{"compound": "chalcopyrite beryllium silicon nitride", "method": "QSGW", "calculated band gap [eV]": 5.90}
{"compound": "Au3Cu2In", "space_group": "P-6m2", "method": "PET-OMat-S (machine-learned potential)", "elastic constant C44 [GPa]": 36.54, "Poisson's ratio (Hill average)": 0.418, "longitudinal speed of sound in a polycrystal [km/s]": 3.095, "transverse speed of sound in a polycrystal [km/s]": 1.162, "elastic Debye temperature [K]": 152.6}
{"compound": "ordered GaAs0.25Sb0.75", "space_group": "Amm2", "method": "LAK", "remark": "doubtful: the gap is so narrow that the bands may be crossed or inverted", "calculated smallest direct gap [eV]": 0.053, "experiment": "GaAs0.25Sb0.75 (alloy, F-43m): band gap 0.68 eV (polycrystal, 300 K, optical)"}
{"compound": "In2Al2P3As", "space_group": "P-4m2", "system": "+3% uniaxial strain along [110], other dimensions held", "method": "HSE06 hybrid DFT", "mean distance to the nearest neighbour [Å]": 2.485, "shortest distance from Al to its first shell of neighbours [Å]": 2.425, "longest distance from Al to its first shell of neighbours [Å]": 2.434}